DFT results

At the HSE06 ΔSCF on r²SCAN geometries level, interstitial Ir in diamond cubic Si [Fd-3m] (charge -1, atom: Ir with 7 Si at 2.37 to 2.94 Å, part of the defect) (remark: such values missed their lab check, which had only other elements; one k-point can split like atoms by about 0.3 eV; the frozen core may make Ir's shifts too large) shows a ΔE_B(Ir 4f) relative to Ir_Si (q = -1) of -0.72 eV.
According to r²SCAN on r²SCAN+rVV10 geometries, a Si atom (bonded to 2 N and 2 C) of intact adsorbed SiMe2(NMe2)2 on bare RuAl(110) (coverage 1.00 per nm²) has a ground-state QTAIM charge of Si of 2.88 e.
According to RPBE//r²SCAN+rVV10, the etch step *OH + *OH → *O + H2O(g) (H2O forming from OH and a neighbouring OH; once the site has reacted with 2 HF) on bare MgO(100) (1.41 nm² cell) (remark: not checked against measurements; a better way to the gas may need less) has an E_des of the gaseous product of 0.98 eV.
According to r²SCAN + spin-orbit coupling, B2 MgAg [Pm-3m] (r2SCAN structure) has a ρ₀λ figure of merit in the constant-mean-free-path approximation of 9.27 ×10⁻¹⁶ Ω m².
At the RPBE//rev-vdW-DF2 level, the reaction Hf(CH3NCH2)(N(CH3)2)3* → Hf(N(CH3)2)3* + CH3NCH2* on Hf/N-terminated HfN(100) (remark: this method puts whole depositions too far uphill; the program warned about an electronic state) shows a reaction energy at infinite separation of the adsorbed species of 0.11 eV.
At the RPBE on rescaled PBEsol geometries level, the densely packed step exposing a triangular microfacet (step B) on the (111) facet of Ir [Fm-3m, No. 225] (unreconstructed, one layer high, from the vicinal (221) surface with terraces 7.8 Å wide) (remark: the same calculation in r2SCAN+rVV10 missed its lab check) shows an energy to form one repeat length of step edge of 527 meV and a step formation energy β per unit length of 191.7 meV/Å.
At the r²SCAN+rVV10//rev-vdW-DF2 level, MoCl2(a) → MoCl(a) + Cl(a) on the Mo(110) surface with a preadsorbed chlorine density of 7.1 atoms/nm² (1.12 nm² cell) (remark: this method puts whole depositions too far uphill; the layer rearranges into a higher form than its reference, and a lower one may exist) shows a reaction energy at infinite separation of the adsorbed species of -0.17 eV.
At the HSE06 on r²SCAN geometries level, a Ga atom (bonded to 4 O; to 5 O without the defect; 2.26 Å from the defect) at an O vacancy (charge 0; the missing O was bonded to 4 Ga; nearest metals Ga at 1.5 Å, Ga at 1.8 Å, Ga at 2.3 Å, Ga at 2.3 Å and Ga at 3.4 Å) in amorphous Ga2O3 (remark: such values missed their lab check; a learned potential made the glass) shows a C_Q (e²qQ/h) of ⁷¹Ga of 19.5 MHz.
At the ωB97M-V/SMD//B3LYP-D4 with 12 explicit outer waters and a learned potential's vibrations level, the aqueous conversion of [HfF4(H2O)2] (octahedral, singlet) to [HfF4(H2O)4] (dodecahedral, singlet) (balanced by liquid water) (remark: not checked against measurements; unsure by about 10 kJ/mol) shows a ΔG⦵ at 25 °C of 0.0 kJ/mol.
At the PBE0-D3(BJ)//ωB97X-D3(BJ) level, gaseous Ir(CO)(NH3)⁺ (triplet, cation of: ammine(carbonyl)iridium) (remark: the singlet is spin-contaminated, so the true gap is probably about twice this) shows an E(singlet) − E(triplet) of 0.24 eV.
At the r²SCAN+rVV10 level, a free-standing α-Al2O3(0001) thin film (corundum, R-3c, 8 cation layers) (indexed on a 4.8 × 4.8 × 13.0 Å cell, with 1 H2O taken up on each face per 20 Å² cell) (remark: not checked against measurements) shows a formation energy from bulk corundum (α, R-3c) and free H2O molecules at 0 K of 106.1 meV per cation.
At the HSE06 level, an O atom (bonded to 4 La at 2.23 to 2.72 Å; 1.5 Å into the amorphous La2O3 from the interface) in a stack of amorphous La2O3 on an amorphous HfO2 substrate (remark: one small model of the interface) shows a ground-state intrinsic atomic orbital (IAO) charge on the oxygen atom of -0.74 e.